First-principles data

## atomic-Zr-covered Al-terminated D023-ZrAl3(110) surface, 1.47 nm² surface supercell
r2SCAN+rVV10//rev-vdW-DF2 results
remark: not checked against measurements; lies above a mixture of thinner and denser layers in rev-vdW-DF2; may be too high, as it was run without spin
mean formation energy per adsorbate (2.7 per nm², against Zr(s)): 0.32 eV
mean formation energy per adsorbate (4.1 per nm², against Zr(s)): 0.21 eV
mean formation energy per adsorbate (5.4 per nm², against Zr(s)): 0.20 eV
mean formation energy per adsorbate (8.2 per nm², against Zr(s)): 0.10 eV